First-principles data

- AgP2Se6V [C2, no. 5]: DFT-LDA (remark: doubtful: the cell's symmetry or starting geometry may have kept it from a lower structure) DOS within ~0.2 eV of EF 0.526 states/eV per atom, degree of spin polarisation around EF 99.82 %
- FeSTe [Pmn2_1, no. 31]: MACE-MPA-0 (machine-learned potential) (remark: doubtful: it relaxed to a cell whose proportions differ from the given one's by over 8%) V/N 17.2 Å³ per atom
- TiTaAlC [P63mc]: DFT (PBE) DOS within ~0.2 eV of EF 0.340 states/eV per atom
- HfSSe [P3m1], sheet, 2 layers: DFT (PBE) CBM effective mass 0.38 m₀
- PdS3Se3Ta2, bismuth-on-selenium substitution (Bi_Se) (site 1 of 3) in a sheet, 1 of 9 replaced: r2SCAN meta-GGA DOS within ~0.4 eV of EF 0.178 states/eV per atom
- GeN4Si2 [Pm, no. 6], cerium-on-silicon substitution (Ce_Si) (site 1 of 4), 1 of 12 replaced: r2SCAN meta-GGA calculated maximum bandgap in the neighbourhood of the Fermi energy 1.758 eV, calculated energy separation between the highest filled and lowest empty states 1.758 eV
- PbCdTe2 [R-3m], (11-20) surface, 6.5 Å film: DFT-LDA ionization potential 4.78 eV
- 4H-S2Sn, isolated sheet, 4L: HSE06@PBE calculated minimum direct band gap 2.316 eV [measured: bulk S2Sn (CdI2 type, P-3m1): smallest direct gap 2.88 eV (single crystal, forbidden direct transitions, optical absorption)]
- rock-salt CZr(001) [Fm-3m, no. 225], 9.4 Å thick layer: DFT (PBE) work function φ 3.94 eV [measured: CZr (Fm-3m): work function 3.8 eV]
- Fe2SSe [P4mm, no. 99], isolated sheet, 1-layer-thick film: DFT-LDA DOS within ~0.2 eV of EF 0.636 states/eV per atom
- Zn2TiO4 [P4122], Al substituting for Zn (4-fold site), 1 in 8: DFT (PBE) (remark: doubtful) total magnetization of the cell 0.927 Bohr magnetons, maximum atom-resolved spin moment 0.324 Bohr magnetons
- Ag2CuAl [P3m1], (11-20) surface, 8.5 Å film: EAM (force field) specific surface energy 1.20 J/m2